First-principles data

At the transition-state theory on rev-vdW-DF2//r²SCAN+rVV10 level, the reaction Hf(MeCp)2Me(OMe) → Hf(MeCp)2(OMe)* + Me* (Hf(MeCp)2Me(OMe) = methoxo(methyl)bis(methylcyclopentadienyl)hafnium) at a full inhibitor layer of ethanol (bound by EtOH → C2H5O* + ½ H2; 6.7 per nm²), less one molecule per cell, on clean W(110) surface (1.48 nm² cell, gas at 10 Pa) (remark: not checked against measurements; an unconfirmed saddle; the reference layer relaxed to a lower form; with estimated vibrations) shows a log10 of the rate constant from the adsorbed state in s⁻¹ at 250 °C of -10.1. According to transition-state theory on rev-vdW-DF2//r²SCAN+rVV10, the reaction O-H* + MoCl5 → O-MoCl4* + HCl at a full inhibitor layer of butanoic acid (bound by nPrCOOH + OH* → C4H7O2* + H2O; 3.4 per nm²) on amorphous SiO2 with 4.1 OH per nm² (1.45 nm² cell, gas at 10 Pa) (remark: not checked against measurements; an unconfirmed saddle; one patch of a glass that a learned potential made; the slab has a lower form; with estimated vibrations) has a log10 of the rate constant from the adsorbed state in s⁻¹ at 400 °C of -7.9. According to transition-state theory on rev-vdW-DF2//r²SCAN+rVV10, the reaction [C11H19O2]* + Ru(tmm)(CO)3 → [C11H19O2]Ru(tmm)(CO)2* + CO (Ru(tmm)(CO)3 = tricarbonyl(trimethylenemethane)ruthenium) at a full inhibitor layer of 2,2,6,6-tetramethyl-3,5-heptanedione (enol) (bound by Hthd + NH2* → C11H19O2* + NH3; 1.7 per nm²), less one molecule per cell, on a-Si₃N₄ slab terminated by NH₂ (4.3 nm⁻²) and NH (4.3 nm⁻²) (1.16 nm² cell, gas at 10 Pa) (remark: not checked against measurements; an unconfirmed saddle; its edge-sharing tetrahedra may be unusually reactive; one patch of a glass that a learned potential made; the reference layer relaxed to a lower form; the slab has a lower form; with estimated vibrations) has a log10 of the rate constant from the adsorbed state in s⁻¹ at 250 °C of -7.5. At the transition-state theory on rev-vdW-DF2//r²SCAN+rVV10 level, the reaction O-[C3H9Si]* + HfCp(NMe2)3 → O-Hf(C5H5)(NMe2)2* + [C3H9Si]NMe2 (HfCp(NMe2)3 = (cyclopentadienyl)tris(dimethylamido)hafnium) at a full inhibitor layer of (dimethylamino)trimethylsilane (bound by SiMe3(NMe2) + H* → SiC3H9* + C2H7N; 2.5 per nm²), less one molecule per cell, on amorphous HfO₂ with 6.7 OH/nm² (1.19 nm² cell, gas at 10 Pa) (remark: not checked against measurements; from a constrained structure, not a true saddle; one patch of a glass that a learned potential made; the true top may be higher; with estimated vibrations) shows a log10 of the rate constant from the adsorbed state in s⁻¹ at 250 °C of -9.6.